compound & space group & case & theory & remark & result \\
\hline
Ce1 Co1 Sb2 & P4/nmm & - & r2SCAN & doubtful: it includes the strain energy of another functional's geometry & formation energy per atom -0.69 eV per atom \\
Ir1 Ru1 (10-10) & P-3m1 & 4.7 Å thick & optB88-vdW & - & density of states N(E) averaged over approximately E$_{F}$ ± 0.2 eV 1.109 states/eV per atom \\
Ag2 Cr2 S6 Si1 (010) & C2/m & 15.4 Å thick & MS1 & not the ground state & net magnetic moment μ 0.55 μB/atom \\
strontium stannate & Imma & carbon atom occupying an oxygen lattice site (C$_{\mathrm{O}}$) (3-fold site), site fraction 1/18 & r2SCAN & - & total spin moment per cell 2 μ_B; max. atomic spin moment m$_{s}$ 1.247 μ_B \\